Simulation summary

(111) FeBe2 surface (space group Fd-3m); RPBE; adsorption energy of intact N2 (RPBE): -0.42 eV
Cs2TeBrClF4 (space group P21/c); DFT-HSE06; calculated E_gap: 4.60 eV
Li2CuAsS4 (space group I-4); DFT-r2SCAN; K0: 45 GPa
CaCoSi (space group P4/nmm); DFT-r2SCAN; mean surface energy of the equilibrium morphology: 0.84 J/m2; percentage of total facet area from the dominant form in the equilibrium morphology: 52 %; Wulff shape flatness: 2.57; elongation of the Wulff polyhedron: 1; Wulff shape sphericity Ψ: 0.79; 5 nm particle formation energy: -0.331 eV/atom
anorpiment (As2S3); DFT-r2SCAN; ε_elec from r2SCAN: 6.23 [measured: As2S3 (P21/c): electronic permittivity 7.5]
(20-1) Ta2Co2GeSi surface (space group P21/m), no spin; DFT-r2SCAN; work function: 4.38 eV
Ac6AgS5 (space group P4/mmm); r²SCAN+rVV10; volume: 29.2 Å³/atom
IrTaO4 (space group P-421m); DFT-r2SCAN; K0: 271 GPa